{"formula": "Sr₂AlTaO₆ (strontium aluminum tantalate)", "sg": "P6₃mc, hexagonal", "xc": "hybrid DFT (HSE06)", "calculated band gap E_g [eV]": 5.08}
{"formula": "LiBi₃S₅", "sg": "C2/m, monoclinic", "xc": "r2SCAN+rVV10", "calculated band gap E_g [eV]": 1.47}
{"formula": "BaCa₄Se₅", "sg": "R3̄m, rhombohedral", "xc": "hybrid DFT (HSE06)", "calculated band gap E_g [eV]": 2.65}
{"formula": "PbBi₄Se", "sg": "P3m1, trigonal", "xc": "r2SCAN+rVV10", "calculated band gap E_g [eV]": 0.00}
{"formula": "BaMgPd₂O₆", "sg": "P3̄1m, trigonal", "xc": "hybrid DFT (HSE06)", "calculated band gap E_g [eV]": 3.46}
{"formula": "ScZrTi", "sg": "P-6m2", "xc": "DFT (r2SCAN)", "calculated band gap E_g [eV]": 0.00}
{"formula": "MgZnS₂", "sg": "P4̄m2, tetragonal", "xc": "hybrid DFT (HSE06)", "calculated band gap E_g [eV]": 3.82}
{"formula": "(SF₃)(BF₄) (trifluorosulfonium tetrafluoroborate)", "sg": "P2₁/m, monoclinic", "xc": "hybrid DFT (HSE06)", "calculated band gap E_g [eV]": 7.68}
{"formula": "Ba₃SnO", "sg": "Imma, orthorhombic", "xc": "hybrid DFT (HSE06)", "calculated band gap E_g [eV]": 0.00}
{"formula": "Cd2Sn2SbP3", "sg": "C2", "xc": "r2SCAN+rVV10", "calculated band gap E_g [eV]": 0.46}
{"formula": "Sr₂AlSiBO₇", "sg": "P2₁, monoclinic", "xc": "hybrid DFT (HSE06)", "calculated band gap E_g [eV]": 6.14}
{"formula": "MgTiN₂", "sg": "R3̄m, rhombohedral", "xc": "hybrid DFT (HSE06)", "calculated band gap E_g [eV]": 1.28}
{"formula": "Al7O3(PO4)5", "sg": "C2", "xc": "hybrid DFT (HSE06)", "calculated band gap E_g [eV]": 6.91}
{"formula": "Cd₂AsI", "sg": "Pmn2₁, orthorhombic", "xc": "hybrid DFT (HSE06)", "calculated band gap E_g [eV]": 0.52}
{"formula": "CuSi₂P₃", "sg": "Cc, monoclinic", "xc": "hybrid DFT (HSE06)", "calculated band gap E_g [eV]": 0.98}
{"formula": "Y₅Ga₃", "sg": "I4/mcm, tetragonal", "xc": "DFT (r2SCAN)", "calculated band gap E_g [eV]": 0.00}
{"formula": "Ba₂Sn", "sg": "C2/m, monoclinic", "xc": "hybrid DFT (HSE06)", "calculated band gap E_g [eV]": 0.00}
{"formula": "Be₂ClF₇", "sg": "Ama2, orthorhombic", "xc": "r2SCAN+rVV10", "calculated band gap E_g [eV]": 4.13}
{"formula": "CaGeTe₂", "sg": "Pmn2₁, orthorhombic", "xc": "hybrid DFT (HSE06)", "calculated band gap E_g [eV]": 1.37}
{"formula": "MgGa₂Te₄", "sg": "P4̄2m, tetragonal", "xc": "hybrid DFT (HSE06)", "calculated band gap E_g [eV]": 1.48}
{"formula": "Ba2Sr2Ga3Al3O12Te", "sg": "P23", "xc": "hybrid DFT (HSE06)", "calculated band gap E_g [eV]": 3.39}
{"formula": "B₂₂P₃S₄", "sg": "P3̄m1, trigonal", "xc": "hybrid DFT (HSE06)", "calculated band gap E_g [eV]": 3.85}
{"formula": "Y₃BiO₆", "sg": "R3̄, rhombohedral", "xc": "hybrid DFT (HSE06)", "calculated band gap E_g [eV]": 3.84}
{"formula": "TlGaO₂", "sg": "Ima2, orthorhombic", "xc": "DD-RSH-CAM with spin-orbit coupling", "calculated band gap E_g [eV]": 3.39}
{"formula": "InTaF6", "sg": "Fm-3m", "xc": "r2SCAN+rVV10", "calculated band gap E_g [eV]": 3.91}
{"formula": "SrGe₂O₅", "sg": "Pbam, orthorhombic", "xc": "hybrid DFT (HSE06)", "calculated band gap E_g [eV]": 4.22}
{"formula": "CePd6O8", "sg": "Fm-3m", "xc": "hybrid DFT (HSE06)", "calculated band gap E_g [eV]": 2.48}
{"formula": "Ca2NiTiO5", "sg": "P21/m", "xc": "hybrid DFT (HSE06)", "calculated band gap E_g [eV]": 3.37}
{"formula": "LuBiAlTe₃", "sg": "P3̄m1, trigonal", "xc": "optB88-vdW", "calculated band gap E_g [eV]": 0.00}
{"formula": "Ti₄NbO₅", "sg": "P4/mmm, tetragonal", "xc": "DFT (r2SCAN)", "calculated band gap E_g [eV]": 0.00}
{"formula": "Li₂TiS₃", "sg": "C2/c, monoclinic", "xc": "hybrid DFT (HSE06)", "calculated band gap E_g [eV]": 1.68}
{"formula": "LaGaN₂", "sg": "Pna2₁, orthorhombic", "xc": "DFT (r2SCAN)", "calculated band gap E_g [eV]": 2.47}